formula & space group & case & functional & remark & bulk modulus [GPa] \\
\hline
tetragonal NiAu$_6$V & No. 123 & - & MACE-MPA-0 (machine-learned potential) & - & 130 \\
orthorhombic Ni$_5$PdFeMn & No. 38 & - & MACE-MPA-0 (machine-learned potential) & - & 190 \\
tetragonal Ga$_2$In$_4$P$_3$As$_3$ & No. 115 & - & SG4 & - & 67 \\
tetragonal AuRuTa$_4$ & No. 123 & - & PET-OMat-S (machine-learned potential) & doubtful: it relaxed to a cell whose proportions differ from the given one's by over 8% & 196 \\
orthorhombic WTaAs$_2$ & No. 44 & - & r2SCAN & - & 199 \\
trigonal TlMgO$_6$Cl & No. 149 & - & PBEsol & - & 115 \\
Ba3FeTa2O9 & P-3m1 & - & CHGNet 0.3.0 (machine-learned potential) & - & 130 \\
tetragonal AlHf$_2$ & No. 139 & - & PBEsol & - & 117 \\
MgZnLa2Ge2 & Immm & on the lattice of MgZnLa2Sn2 & r2SCAN & - & 34 \\
tetragonal MoAg$_2$MgSe$_4$ & No. 82 & - & HSE12s & not the ground state & 48 \\
rhombohedral AgRh$_3$La$_2$ & No. 166 & - & PBEsol & - & 134 \\
cubic Cd$_8$IrCu$_3$ & No. 221 & lattice fixed to that of Cu$_3$IrIn$_8$ & r2SCAN & - & 60 \\
Ag5Si & C2/m & - & SevenNet-l3i5 (machine-learned potential) & - & 87 \\
Ba2CaS3 & P-3m1 & - & PBEsol & - & 50 \\
rhombohedral ordered Mg$_{0.4}$Zn$_{0.6}$S$_{0.2}$Se$_{0.8}$ & No. 160 & - & PET-MAD-S 1.6 (machine-learned potential) & - & 56 \\
orthorhombic PtIr$_5$ & No. 65 & - & SevenNet-l3i5 (machine-learned potential) & - & 329 \\